Simulation summary

- Mg8ZnCdO10 (C2/m): WC (remark: doubtful: it includes the strain energy of another functional's geometry) energy of mixing from Mg4ZnO5 and Mg4CdO5 in the Immm structure 1.793 meV/atom